First-principles data

HSE06 gives an O vacancy holding one H (charge 0; as H on metal; the missing O was bonded to 4 In; nearest metals In at 2.1 Å, In at 2.2 Å, In at 2.6 Å, In at 2.7 Å and Ga at 3.6 Å) in InGaZnO$_{4}$ (amorphous, low density, 5.53 g/cm³) (remark: not checked against measurements; a learned potential made the glass) an energy relative to the mean of the two neighbouring charge states (positive if this form is never stable) of 1.04 eV.
r2SCAN on r2SCAN+rVV10 geometries gives a C atom (bonded to 2 C and S) of intact adsorbed PhSH on amorphous SiO$_{2}$ after drying, with 1.4 free OH/nm² and exposed, strained Si centers (coverage 0.69 per nm²) (remark: one small patch, and a learned potential made the glass; the surface is metastable, as it has a lower form) a Bader charge of C (ground state) of -0.23 e, a Bader charge of C (with the core hole, counting its charge) of -1.23 e and an adsorbate's gain of Bader electrons with the core hole (which overstates the charge transfer) of 0.12.